Calculated properties

Within ωB97M-V/SMD//B3LYP-D4, the first intermediate in the aqueous cleavage of the B-O bond of BF2-OSi(OH)3 (a cluster model of borosilicate glass) by two HF (3 further explicit waters, etchant at 1 mol/L, its parts already together, associative path; at this point: adduct) is found to have a Wiberg bond index of the B–O bond to the leaving group of 0.79, an intrinsic atomic orbital partial charge on the central boron atom of 1.06 e and an intrinsic atomic orbital (IAO) charge of the departing oxygen of -0.92 e.

Within ωB97M-V/SMD//B3LYP-D4, the third transition state in the aqueous cleavage of the B-O bond of BF2-OSi(OH)3 (a cluster model of borosilicate glass) by H3PO4 with H3O⁺ (3 further explicit waters, etchant at 1 mol/L, its parts already together, associative path; at this point: B-O breaks) is found to have a Wiberg bond index of the B–O bond to the leaving group of 0.16, an intrinsic atomic orbital partial charge on the central boron atom of 1.11 e and an intrinsic atomic orbital (IAO) charge of the departing oxygen of -0.83 e.